Simulation summary

## ordered Sn0.25Ge0.75C, two-dimensional structure
PBE results
IP: 4.78 eV

## HfO2 (100) in No. 137, thickness t = 7.2 Å
HSE06@PBE results
IP: 7.13 eV

## SnPb3SeTe3 (110) in No. 123, thickness t = 16.1 Å
PBE0 results
IP: 4.70 eV

## ordered Mg0.5Cd0.5Se (110) in No. 122, thickness t = 8.5 Å
PBE0@PBE results
IP: 7.04 eV

## BiSb3Se2Te4 in Cm, sheet, 2 layers
PBE+D3(BJ) results
IP: 4.84 eV

## In3AsSb2 (11-20) in No. 156, thickness t = 6.8 Å
LDA results
IP: 4.82 eV

## Mo3KTe3 (0001) in No. 176, thickness t = 4.6 Å
PBE results
IP: 4.30 eV

## BiSbSeTe2 in R3m, sheet, 1 layer
PBE0@PBE results
remark: doubtful
IP: 5.46 eV

## antifluorite K2Te (111), thickness t = 4.8 Å
r²SCAN results
IP: 3.52 eV

## Al3P2As (100) in No. 119, thickness t = 3.9 Å
PBEsol results
IP: 5.81 eV

## rock-salt SrTe in Fm-3m, (110) surface, 9.4 Å film
HSEsol results
IP: 4.78 eV

## SnZnO3 (001) in No. 12, thickness t = 22.9 Å
WC results
IP: 7.57 eV